A substitutional Mn impurity (site 1 of 2) in germanium-III (1-in-48 replacement) was studied in HSE06 (remark: doubtful: it includes the strain energy of another functional's geometry), where its substitution energy E_sub equals 1.51 eV. Within rVV10, a sheet of S4 Sn1 Te1 (No. 12) (2-layer slab) is found to have an electron effective mass m* of 0.44 m_e.